hybrid DFT (HSE06) predicts that the (11-20) Ba2H3I surface (space group P-3m1) (8.9 Å slab) has a surface energy of 0.35 J/m2.
DFT (PBEsol) predicts that the (10-11) surface plane of Y4Rh2Au intermetallic (space group R-3m) (4.1 Å slab) has a surface energy of 1.15 J/m2.
hybrid DFT (HSE06) gives the (101) surface plane of FeAu4 intermetallic (space group I4/mmm) (8.4 Å slab) (remark: doubtful: it includes the strain energy of another functional's geometry) a surface energy of 1.09 J/m2.
hybrid DFT (HSE06) predicts that the (10-10) HfNbCSn surface (space group P63mc) (8.4 Å slab) (remark: doubtful: it includes the strain energy of another functional's geometry) has a surface energy of 2.46 J/m2.